First-principles data

Sr4PbTe5 [R-3m]; r2SCAN+rVV10; B_0: 38 GPa
Mo2O3 [P-31c]; r2SCAN+U; B_0: 187 GPa
NaBaAsS3 [P-3]; r2SCAN+D3; B_0: 32 GPa
BaSn2P2 [R-3m]; r2SCAN+rVV10; B_0: 48 GPa
RhGe2 [Fm-3m]; r2SCAN; B_0: 140 GPa
ZnSb2O4 [C2/m]; r2SCAN+rVV10; B_0: 39 GPa
SiC2 [R-3m]; r2SCAN; B_0: 71 GPa
B2P2O7F2 [C2]; r2SCAN; B_0: 30 GPa
CsInSb4 [Fdd2]; r2SCAN+rVV10; B_0: 29 GPa
SiPF7 [P213]; r2SCAN+rVV10; B_0: 11 GPa
SrBi4Si3O13 [P63]; r2SCAN; B_0: 77 GPa
La3BiThSbHO3 [Pmm2]; r2SCAN; B_0: 84 GPa